First-principles data

Within r²SCAN+rVV10, a hexagonal PtSn(10-11)/tetragonal BaHI(001) junction is found to have a shortest nearest-neighbour distance across the interface of 2.69 Å and an interfacial dipole energy of 0.43 eV.

Within r²SCAN+rVV10, a hexagonal BN(0001)/monolayer GaSe junction (remark: an idealized interface; this method failed its lab check) is found to have an ion-relaxed inverse interfacial capacitance Ci⁻¹ of 8.4 m²/F and a static EOT adder with relaxed ions of 2.9 Å.

Within r²SCAN+rVV10, Sb(0001) on top of MoSi-terminated Mo3Si(001) (A15 type) is found to have a reversible work per unit area to separate the interface into two free surfaces of 1.36 J/m^2, a W_adh (upper limit 2 × metal surface energy) of 0.60 J/m^2, a Young's contact angle of 0 ° and a separation between the metal and substrate slabs of 2.41 Å.

P41212 TeO2(101) on I41/amd TbPO4(110) was studied in r²SCAN+rVV10 with HSE06 band edges (remark: 4f levels left out), where its VBM of TeO2 relative to TbPO4 equals 1.19 eV and its CBM of TeO2 relative to TbPO4 equals -2.59 eV.

Within r²SCAN, a Pd3Pb/AlGaN2(0001) stack is found to have an areal energy density of the interface of 1.34 J/m^2.

Within r²SCAN, a MgAg/AlN(10-10) stack is found to have an areal energy density of the interface of 1.59 J/m^2.

Y(0001) on top of HfGeO4(112) (scheelite type) was studied in r²SCAN+rVV10, where its separation between the metal and substrate slabs equals 0.88 Å.

Within r²SCAN+rVV10, I-42d AgInTe2(001) on I4/m Ga2Te5(101) is found to have a work per unit area to separate the interface into two free surfaces of 0.55 J/m^2, a shortest nearest-neighbour distance across the interface of 2.60 Å and an interfacial dipole energy of 0.51 eV.

Within r²SCAN+rVV10 with HSE06 band edges, the tetragonal SnO(001)/monoclinic Ga2Se3(010) heterojunction is found to have a VBM of SnO relative to Ga2Se3 of 0.84 eV and a CBM of SnO relative to Ga2Se3 of -0.97 eV.

a CrB-type NiB(010)/rhombohedral LaAlO3(11-20) junction was studied in r²SCAN+rVV10 (remark: this method failed a lab check: work of separation), where its work per unit area to separate the interface into two free surfaces equals 1.04 J/m^2.

P6/mmm HfB2(10-11) on C2/c Lu2SiO5(20-1) was studied in r²SCAN+rVV10, where its shortest nearest-neighbour distance across the interface equals 2.03 Å and its interfacial dipole energy equals 0.66 eV.

a film of α-Ga(111) on cubic GeTe(110) was studied in r²SCAN+rVV10 with HSE06 band edges (remark: this method failed a lab check: a barrier's change between two metals on one substrate), where its electron barrier height equals 0.29 eV and its hole barrier height equals -0.01 eV.